MoB5 [Pmma, orthorhombic], spin-restricted by r2SCAN meta-GGA → cell volume per atom 8.2 A^3/atom
Y2Cr2S5 [P21/c, monoclinic] by r2SCAN+rVV10 → cell volume per atom 19.9 A^3/atom
Zn3InBi3 [P3m1, trigonal] by r2SCAN+rVV10 → cell volume per atom 29.9 A^3/atom
Ca3Bi2O [Cmcm, orthorhombic] by r2SCAN+rVV10 → cell volume per atom 26.3 A^3/atom
Al6O8(O2) [C2/m, monoclinic] by r2SCAN meta-GGA → cell volume per atom 9.0 A^3/atom
WMnIr2 [Pmm2, orthorhombic] by r2SCAN meta-GGA → cell volume per atom 14.4 A^3/atom
Sc4B3Bi [P321] by r2SCAN meta-GGA → cell volume per atom 18.9 A^3/atom
LaPdBi [P63mc, hexagonal] by r2SCAN meta-GGA → cell volume per atom 26.5 A^3/atom